With rev-vdW-DF2, we obtain for Ba<sub>2</sub>Ag<sub>5</sub>BiSe<sub>6</sub> in C2/m an effective mass of electrons of 0.45 m0.
With DFT-PBEsol, we obtain for BaGeTe₂ in R-3m, No. 166 an effective mass of electrons of 0.19 m0.
With DFT-PBEsol, we obtain for MgPo in F-43m an effective mass of electrons of 0.08 m0.
Calculations on Cs2HgPbCl6 in Fm-3m with DFT-r2SCAN yield an effective mass of electrons of 0.29 m0.